First-principles data

formula	symmetry	theory	remark	result
AgBr2	P-1, no. 2	DD-r2SCANH with spin-orbit coupling	-	difference between the lowest direct and fundamental band gaps (E_dir − Eg) in DD-r2SCANH 0.05 eV
Gd2Pt11	P6/mmm, no. 191	DFT (PBE)	-	atomic volume 17.8 Å³/atom
Ba2SeCl2	P-3m1, no. 164	r2SCAN meta-GGA	-	net magnetic moment μ 0.00 μB per atom
NaCdO	P4/nmm, no. 129	HSE06 hybrid DFT	-	calculated Eg^dir 2.32 eV; ρ_calc 3.77 g/cc; energy above the convex hull of competing phases 177 meV/atom
AgTcF7	Pc	r2SCAN+rVV10	-	ρ_calc 4.33 g/cc; E_coh 3.74 eV/atom
β-TeO3	-	r2SCAN meta-GGA	-	bulk modulus 112 GPa; shear modulus 116 GPa; Young modulus 259 GPa
BaPb2F6	P-3m1, no. 164	PBE0	-	E_form -2.96 eV/atom
cubic MgZrF6	-	r2SCAN0	-	net magnetic moment μ 0.00 μB per atom
CaCdO2	P63mc	r2SCANh	-	E_form -2.17 eV/atom
MnPt15Al4	P4/mmm, no. 123	r2SCAN meta-GGA	the magnetic order is undecided	maximum local moment m_max 4.07 μB; magnetisation μ0M 0.18 T; absolute value of the spin polarization at EF 9 %; ferromagnetic stabilization energy relative to the lowest competing magnetic order 1 meV per magnetic atom
AgNbO3	Pm-3m, no. 221	r2SCAN+rVV10	-	E_form -2.09 eV/atom
CoSCl	R3m, no. 160	r2SCAN+rVV10	-	atomic volume 17.4 Å³/atom
K2S2O7	P1, no. 1	HSE06 hybrid DFT	-	net magnetic moment μ 0.00 μB per atom
Li3Sb	Fm-3m	diffusion Monte Carlo on cohesion (with LDA's fixed nodes, against r2SCAN+rVV10)	-	change in cohesive energy on going from DFT to diffusion QMC -0.07 eV/atom
LiBe(CO3)F	R3, no. 146	the Bethe-Salpeter equation (on r2SCAN's bands)	-	BSE binding energy of the lowest singlet exciton 4.637 eV; energy of the first bright exciton relative to the lowest singlet exciton 1290 meV; splitting between the lowest singlet and the first non-dark singlet 1290 meV; singlet–triplet exchange splitting of the lowest exciton 351.7 meV
ZrZnAl2	I4/mmm	r2SCAN meta-GGA	-	calculated bandgap energy 0.00 eV